AsCu₂Fe₂Sb [P4mm, #99] by DFT (PBE) -> D(E) averaged from about 0.2 eV below to about 0.2 eV above E_F 0.473 states/eV per atom, DOS spin polarization near E_F -0.37 %, largest atomic spin magnetic moment 2.346 μB